Formula  Space group  System  Theory  Remark  Result
Cu1 In2 Pd1 Sn4  P2/m, No. 10  -  MS-B86bl  -  density of states within about 0.4 eV of the Fermi level 0.450 states/eV per atom
TiVC  I-42d  (110) surface, 4.8 Å film  MACE-MPA-0 (machine-learned potential)  -  surface energy 2.8 J/m²
Ga1 Rh1 Zn2  P63/mmc, No. 194  neutral C interstitial defect (C_i), 32-atom cell, chemical potentials of the pure elements  PBEsol  doubtful  defect formation energy 1.5 eV
La1 Pd1 Ru1 Y1  F-43m, No. 216  Co on the Ru site (Co_Ru), substituted fraction x = 1/8  PBEsol  -  density of states within about 0.4 eV of the Fermi level 0.541 states/eV per atom
Ba2 I2 Mg1 S2(100)  I4/mmm, No. 139  t_film = 5.0 Å  WC  -  theoretical band gap 3.1 eV
O3 Tb2(0001)  P-3m1, No. 164  t_film = 5.8 Å  HSE06  -  ionization potential 6.5 eV
S11 Se1 Ta4  Pm, No. 6  -  rev-vdW-DF2  -  density of states within about 0.4 eV of the Fermi level 0.178 states/eV per atom
S2 Se1 Zn3  P31m, No. 157  Sb on the Zn site (Sb_Zn) (next to 4 S), with 5.56% antimony  CAM-B3LYP  -  theoretical widest gap near the Fermi level 1.990 eV; theoretical gap between filled and empty levels 0.000 eV; net spin moment of the cell 1 μB; largest spin moment on one atom 0.500 μB
VRu2Ga  P42/mmc  -  r2SCAN  -  lattice constant a 5.996 Å; lattice constant c 5.964 Å; density 9.998 g/cm³; mean distance to the nearest neighbour 2.579 Å; mean distance from Ga to its 8 nearest neighbours 2.605 Å
Al5 Pd6(001)  Immm, No. 71  t_film = 12.9 Å  PBEsol  -  work function 4.8 eV
RuAg2S2F4  C2/m  -  rev-vdW-DF2  -  density 5.614 g/cm³; mean distance to the nearest neighbour 2.132 Å; lattice constant a 10.04 Å; lattice constant b 5.121 Å; lattice constant c 6.447 Å; β of the conventional cell 125.3 °
Cr1 Mg1 S4 Sc1  Imma, No. 74  Hf on the Sc site (Hf_Sc), substituted fraction x = 1/4  TM  doubtful: the moment doesn't fit the electron count, so bands are partly filled on this k-mesh  net spin moment of the cell 12.56 μB; largest spin moment on one atom 3.040 μB